At the MS-PBEl level, La₅Bi₄Sb (Immm) shows a N(E) within ~0.2 eV of EF of 0.131 states/eV per atom.

According to rev-vdW-DF2, ZrTaS₂Te₂ (P3m1) (uniaxial [1-100] strain of -3.6%) has a N(E) within ~0.2 eV of EF of 0.593 states/eV per atom, a strain energy Es of 10.01 meV atom⁻¹ and a uniaxial stress (+ tensile, − compressive) of -3.469 GPa.